Calculated properties

Q: What does DFT-r2SCAN give for In4P2AsSb (I-4)?
A: The hole effective mass (harmonic mean over directions) is 0.086 m_0.

Q: What does r2SCAN+SOC give for NaGaIn2Br6 (R-3)?
A: The hole effective mass (harmonic mean over directions) is 2.241 m_0.

Q: What does DFT-PBEsol give for BaAgSbSe3 (P21/m) (remark: doubtful)?
A: The hole effective mass (harmonic mean over directions) is 0.862 m_0.

Q: What does MS0 give for BeZnCd2S2Se2 (Pm)?
A: The hole effective mass (harmonic mean over directions) is 0.424 m_0 and the energy of mixing ΔE_mix (reference states: BeCdSSe and ZnCdSSe, both in space group Pmc21) is 9.616 meV/atom.

Task: estimate the r2SCAN+D4 result for KNa5H4F2 (Cmmm).
Answer: hole effective mass (harmonic mean over directions) 1.490 m_0, highest Γ-point phonon frequency of the simulation cell 984.9 cm^-1 and energy of mixing ΔE_mix (reference states: K3H2F and Na3H2F, both in space group I4/mmm) 33.16 meV/atom

Task: estimate the DFT-r2SCAN result for ordered ZnSe0.5Te0.5 (P3m1).
Answer: hole effective mass (harmonic mean over directions) 0.312 m_0

Q: What does DFT (LDA) give for CsAlTe2 (C2) (remark: doubtful)?
A: The hole effective mass (harmonic mean over directions) is 1.033 m_0.

Task: estimate the GAM result for Ca2Mg4TeS5 (C2/m) (remark: doubtful).
Answer: hole effective mass (harmonic mean over directions) 0.402 m_0